Calculated properties

formula, case, functional, mean internuclear distance r of the bonds taking part in the stretch [Å]
"hydroxylated α-cristobalite SiO2(101) (single silanols, 4.9 OH/nm²)", "band of the O-H stretch of weakly hydrogen-bonded OH bonded to Si (the lower in wavenumber of 2 such; 3 modes per cell) at the reacting site before the step O-SiMe3* + WF6 → O-WF5* + SiMe3F (earlier: SiMe3(NMe2) binds at O-H and loses NMe2 as HNMe2), 1.6 nm² cell", GGA-PBEsol, 0.984